## α-quartz SiO2(0001) with 9.7 Q2 silanols (OH groups) per nm², etch step (*O)2SiF2 + HCl(g) → (*O)SiClF2 + *OH (HCl breaking the Si-O back bond), in-plane supercell area: 1.44 nm2
HSE06-D3(BJ)//r²SCAN+rVV10 results
remark: r2SCAN+rVV10 missed its lab check on barriers; a higher saddle may lie on the way; the saddle covers only a later part of the step
activation barrier (from the adsorbed state): 1.67 eV
transition-state energy (relative to the separated reactants): 1.15 eV

## outward hopping of S atoms at the Al-terminated (001) facet of θ-CuAl2, 1.4 S atoms/nm², from its most stable site 2.15 to 5 Å deep to that on the surface
r²SCAN+rVV10 + harmonic transition-state theory on rescaled rev-vdW-DF2 geometries and vibrations results
remark: not checked against measurements; rough, as the saddle is mainly a motion of other atoms
log10 of the rate constant in s⁻¹ (200 °C): 6.4
log10 of the rate constant in s⁻¹ (300 °C): 7.6
log10 of the rate constant in s⁻¹ (400 °C): 8.4

## wurtzite ZnO (P63mc), Ga on Zn's site, charge +1
DFT-r2SCAN results
distance from Ga to O (the 4 nearest O): 1.87 Å
stretching force constant between Ga and O (the 4 nearest O): 11.0 eV/Å²

## α-Ti (P63/mmc), In on Ti's site
DFT-r2SCAN results
remark: the same calculation in PBEsol missed its lab check
relaxation volume: 3.7 Å³
slope of the formation energy with tensile biaxial strain in the (001) plane: 1 meV/%
slope of the formation energy with tensile strain under uniaxial stress along [100]: 0 meV/%

## Br⁻ formation from gaseous VO2Br by electron-induced ion-pair dissociation, leaving VO2⁺
B2GP-PLYP-D3(BJ)//ωB97X-D3(BJ) results
remark: not checked against measurements
thermochemical threshold energy at 0 K: 8.79 eV

## the first transition state in the aqueous cleavage of the Si-As bond of Si(OH)3-AsH2 (a cluster model of arsenic-doped silicon) by OH⁻, 3 further explicit waters, etchant at 1 mol/L, associative path; at this point: Si-O forms and H transfer
B3LYP-D4/C-PCM results
Si-As distance (bond to the leaving group): 2.377 Å
magnitude of the imaginary frequency: 186 cm-1
Si-O distance (forming bond): 2.365 Å
angle between the forming bond and the bond to the leaving group: 81 degrees

## gaseous WCl5(SMe2)⁻, triplet, anion of: pentachloro(dimethyl sulfide)tungsten
ωB97X-D3(BJ) results
highest Hirshfeld spin population on one Cl atom: 0.13
Hirshfeld spin population on the dimethyl sulfide ligand: 0.07

## individual CH4 molecule on an unsupported graphene monolayer containing a single-ring six-vacancy cluster with 6 O_C substitutions on its rim
RPBE-D3(0) on r²SCAN+rVV10 geometries results
remark: r2SCAN+rVV10 missed its lab check on the few such cases measured; partly strain, at r2SCAN+rVV10's lattice constant
energy relative to the free gas (at the transition state for passing through): 0.93 eV
barrier to pass through the sheet from its physisorption well: 1.07 eV

## gas-phase dissociative ionization e⁻ + Hf(NMe2)2(OH)2 → Hf(NMe2)(OH)2⁺ + NMe2 + 2 e⁻
ωB97M-V//ωB97X-D3(BJ) results
remark: not checked against measurements
thermochemical threshold energy at 0 K: 9.92 eV

## AuAl (P2_1/m), Al-site vacancy, cell_angle_beta 92
PBEsol + transition-state theory with r²SCAN vibrations results
remark: the same calculation in r2SCAN missed its lab check on diffusion in compounds
log10 of the defect's own diffusion coefficient in cm²/s at 300 °C (along b): -8.4

## V3B2 (P4/mbm), r2SCAN-optimized geometry
DFT-r2SCAN results
product ρλ of resistivity and mean free path (constant mean free path, along a): 16.9 ×10⁻¹⁶ Ω m²
product ρλ of resistivity and mean free path (constant mean free path, along c): 10.0 ×10⁻¹⁶ Ω m²
product ρλ of resistivity and mean free path (constant mean free path, from the conductivity's mean over directions): 13.8 ×10⁻¹⁶ Ω m²

## MgZn2-type ZrRu2, r2SCAN-optimized geometry
DFT-HSE06 results
ballistic conductance per area (across the (0001) plane): 0.505 ×10¹⁵ S/m²
ballistic conductance per area (across the (10-10) plane): 0.422 ×10¹⁵ S/m²
ballistic conductance per area (across the (11-20) plane): 0.436 ×10¹⁵ S/m²
ballistic conductance per area (across the (10-11) plane): 0.461 ×10¹⁵ S/m²